Computed values

Task: estimate the PBEsol ΔSCF on r2SCAN+rVV10 geometries result for a surface Cu atom (bonded to 9 Cu, and to I of the adsorbate; 0.1 Å above the adsorbate-free surface's top heavy atom) beside intact adsorbed HI on bare Cu(111) (coverage 1.14 per nm²) (remark: its lab check passed, but had no case like this; at best metastable, as a reacted form is lower).
Answer: BE(Cu 2p3/2) relative to the Fermi edge with single-line experimental calibration 932.73 eV and ΔBE(Cu 2p3/2) vs. the substrate peak -0.08 eV